Computed values

formula	symmetry	case	method	remark	result
(111)-oriented cubic MoZn3 surface	Pm-3m	11.0 Å thin film	HSE06	-	density of states within about 0.2 eV of the Fermi level 0.414 states/eV per atom
(10-10)-oriented hexagonal Ti6MnP2 surface	P-62m	17.6 Å thin film	PBEsol	-	density of states within about 0.2 eV of the Fermi level 1.041 states/eV per atom; spin polarisation near the Fermi level 9.56 %; largest spin moment on one atom 0.420 μB
monoclinic TaMoS2Se2	P2/m	two-dimensional structure, 2-layer slab	N12	-	density of states within about 0.2 eV of the Fermi level 0.544 states/eV per atom
(11-20)-oriented rhombohedral Nb2AuC surface	R3m	4.7 Å thin film	r2SCAN	-	density of states within about 0.2 eV of the Fermi level 0.661 states/eV per atom
(001)-oriented orthorhombic ZrAgAl surface	Cmcm	10.8 Å thin film	r2SCAN	-	density of states within about 0.2 eV of the Fermi level 0.611 states/eV per atom
WC-type ZrSe	-	-	LDA	-	density of states within about 0.2 eV of the Fermi level 0.124 states/eV per atom
monoclinic Mn2Fe3Ni2	C2/m	-	SCAN+rVV10	not the ground state	density of states within about 0.2 eV of the Fermi level 0.943 states/eV per atom; spin polarisation near the Fermi level -17.93 %; largest spin moment on one atom 2.916 μB
(110)-oriented monoclinic Sc6S5 surface	C2/m	15.5 Å thin film	r2SCAN+D3(BJ)	-	density of states within about 0.2 eV of the Fermi level 0.583 states/eV per atom
cubic AgAuPdSn	F-43m	-	HISS	-	density of states within about 0.2 eV of the Fermi level 0.258 states/eV per atom; mean Fermi velocity 13.07 10⁵ m/s
trigonal Sc2Zr3N4	P-3m1	-	r2SCAN	doubtful: the average over energy may be far from the value at the Fermi level itself, and can even change the other way	density of states within about 0.2 eV of the Fermi level 0.348 states/eV per atom
tetragonal FeSi2	-	-	HISS	-	density of states within about 0.2 eV of the Fermi level 0.235 states/eV per atom; mean Fermi velocity 3.426 10⁵ m/s
Sc3GeS2	-	film, in (001) orientation,, t_film ≈ 11 Å, surface ∥ parent {110}_cubic	TM	-	density of states within about 0.2 eV of the Fermi level 0.418 states/eV per atom
(100)-oriented tetragonal LuCuAs2 surface	P4/nmm	5.7 Å thin film	HSE03	-	density of states within about 0.2 eV of the Fermi level 0.340 states/eV per atom
tetragonal IrCu	P4/nmm	-	TASK	-	density of states within about 0.2 eV of the Fermi level 0.610 states/eV per atom; mean Fermi velocity 3.825 10⁵ m/s
TaNb4CN4	I4mm	(110) surface, 8.8 Å film	HSE06	-	density of states within about 0.2 eV of the Fermi level 0.341 states/eV per atom
(10-10)-oriented hexagonal Pt5Ni surface	P-62m	12.2 Å thin film	HSE06	doubtful: the cells may be in different spin or electronic states, so their differences needn't come from the stated change	density of states within about 0.2 eV of the Fermi level 0.545 states/eV per atom; spin polarisation near the Fermi level -50.64 %; largest spin moment on one atom 1.492 μB
V2FePt3	-	film, in (010) orientation,, ~11 Å thick ({110} of the parent tetragonal lattice)	PBEsol	not the ground state; doubtful	density of states within about 0.2 eV of the Fermi level 1.110 states/eV per atom; spin polarisation near the Fermi level -18.96 %; largest spin moment on one atom 2.359 μB
CaIn2Ir4Ge4	I-42m	(001) surface, 13.1 Å film	PBEsol	-	density of states within about 0.2 eV of the Fermi level 0.426 states/eV per atom
(100)-oriented tetragonal WPtAu surface	P4/nmm	9.7 Å thin film	HSE06	-	density of states within about 0.2 eV of the Fermi level 0.453 states/eV per atom
(001)-oriented tetragonal Y5Bi4S surface	I4/m	9.2 Å thin film	r2SCAN+SOC	-	density of states within about 0.2 eV of the Fermi level 0.307 states/eV per atom
(110)-oriented tetragonal Mg3Au4Zn surface	P4/mmm	4.6 Å thin film	HSE06	-	density of states within about 0.2 eV of the Fermi level 0.332 states/eV per atom
(11-20)-oriented rhombohedral Sr2NiGe surface	R3m	6.3 Å thin film	PBEsol	-	density of states within about 0.2 eV of the Fermi level 0.967 states/eV per atom
tetragonal Y2ZnAl	P4/mmm	-	PBEsol	-	density of states within about 0.2 eV of the Fermi level 0.604 states/eV per atom; mean Fermi velocity 3.355 10⁵ m/s; shear modulus (Hill average) 41.14 GPa; Young's modulus (Hill average) 102.7 GPa; elastic constant C11 97.43 GPa; elastic constant C12 49.22 GPa
L12 TiIr3	-	-	OFR2	-	density of states within about 0.2 eV of the Fermi level 0.686 states/eV per atom; mean Fermi velocity 4.755 10⁵ m/s
IrSb	P63/mmc	(11-20) surface, 6.0 Å film	HSE06	-	density of states within about 0.2 eV of the Fermi level 0.575 states/eV per atom
Sr5CaZn6	Cmmm	(010) surface, 8.0 Å film	PBEsol	-	density of states within about 0.2 eV of the Fermi level 0.935 states/eV per atom
VCr3	Cmcm	(001) surface, 6.0 Å film	HSE06	-	density of states within about 0.2 eV of the Fermi level 0.840 states/eV per atom
(10-10)-oriented hexagonal ScS surface	P63/mmc	12.3 Å thin film	SCAN+rVV10	-	density of states within about 0.2 eV of the Fermi level 0.595 states/eV per atom
(10-11)-oriented rhombohedral Al4HfZr2C6 surface	R-3m	8.6 Å thin film	PBEsol	-	density of states within about 0.2 eV of the Fermi level 0.296 states/eV per atom
Ti5MnRh4	P4/mmm	(101) surface, 5.8 Å film	HSE06	-	density of states within about 0.2 eV of the Fermi level 0.540 states/eV per atom
(10-10)-oriented hexagonal YbCdSn surface	P-62m	6.5 Å thin film	r2SCAN	doubtful	density of states within about 0.2 eV of the Fermi level 2.391 states/eV per atom
(110)-oriented cubic RuCoGaGe surface	F-43m	8.3 Å thin film	PBEsol	-	density of states within about 0.2 eV of the Fermi level 0.603 states/eV per atom